We ran r²SCAN+SOC on a Zn_Ti center in titanium disilicide [P3_212] (1 out of 9) (remark: doubtful: the average over energy may be far from the value at the Fermi level itself, and can even change the other way) and found that its electronic DOS in a window of about ±0.4 eV centered on the Fermi energy is 0.362 states/eV per atom.
When Sc5Sb4Se [Immm] is calculated with LDA, the electronic DOS in a window of about ±0.4 eV centered on the Fermi energy is 0.328 states/eV per atom.
We ran GGA-PBEsol on Sn5BiSe6 [C2/m] and found that its electronic DOS in a window of about ±0.4 eV centered on the Fermi energy is 0.295 states/eV per atom.
We ran r²SCAN+rVV10 on a Co_Sn^0 center (next to 2 Ag, 1 Au, 3 Co and 3 Sn) in Co2AuAgSn4 [P2/m] (calculated in a cell of 32 atoms) (remark: doubtful: the cells may be in different spin or electronic states, so their differences needn't come from the stated change) and found that its electronic DOS in a window of about ±0.4 eV centered on the Fermi energy is 0.580 states/eV per atom, its spin polarization near EF is -7.16 % and its total spin magnetic moment of the cell is 4.096 Bohr magnetons.
When a Vac_Nb^0 center (next to 1 Nb and 7 Ta) in Ta4Nb3 [R-3m] (calculated in a cell of 28 atoms) is calculated with AM05, the electronic DOS in a window of about ±0.4 eV centered on the Fermi energy is 1.269 states/eV per atom.
We ran optB88-vdW on a Vac_Te^0 center (site 5 of 5) in ordered Hf0.2Ti0.8Te2 [P-3m1] (calculated in a cell of 45 atoms) and found that its electronic DOS in a window of about ±0.4 eV centered on the Fermi energy is 0.564 states/eV per atom.
When a Sn_Se^0 center (site 1 of 3) in Cd4SnSe5 [C2/m] (calculated in a cell of 30 atoms) is calculated with GGA-PBEsol, the electronic DOS in a window of about ±0.4 eV centered on the Fermi energy is 0.183 states/eV per atom.
When an As_Si center in CaZn2Si2 [I4/mmm] (1 out of 10) is calculated with BEEF-vdW, the electronic DOS in a window of about ±0.4 eV centered on the Fermi energy is 0.277 states/eV per atom.
We ran r²SCAN+rVV10 on Au substituting for Co in CaCoSi [P4/nmm] (1 in 8) and found that its electronic DOS in a window of about ±0.4 eV centered on the Fermi energy is 0.565 states/eV per atom.
We ran GGA-PBEsol on MgZr2In5 [Pbam] and found that its electronic DOS in a window of about ±0.4 eV centered on the Fermi energy is 0.420 states/eV per atom.
We ran r²SCAN+SOC on In4GeS3 [I4/mmm] (remark: doubtful) and found that its electronic DOS in a window of about ±0.4 eV centered on the Fermi energy is 0.242 states/eV per atom.
When palladium(II) selenide [P4_2/m] is calculated with r²SCAN+SOC, the electronic DOS in a window of about ±0.4 eV centered on the Fermi energy is 0.347 states/eV per atom.
We ran TPSS on IrRhNiAl3 [P3m1] and found that its electronic DOS in a window of about ±0.4 eV centered on the Fermi energy is 0.498 states/eV per atom.
When a H_i^0 center in BaIrRhB2 [I-4m2] (calculated in a cell of 25 atoms) is calculated with vdW-DF3-opt1, the electronic DOS in a window of about ±0.4 eV centered on the Fermi energy is 0.291 states/eV per atom.
When a Vac_Au^0 center in Ca2Ir3AuGe4 [P-4m2] (calculated in a cell of 40 atoms) is calculated with GGA-PBEsol, the electronic DOS in a window of about ±0.4 eV centered on the Fermi energy is 0.511 states/eV per atom.
When NbTi2Si3C6 [P3m1] is calculated with HSE06, the electronic DOS in a window of about ±0.4 eV centered on the Fermi energy is 0.209 states/eV per atom.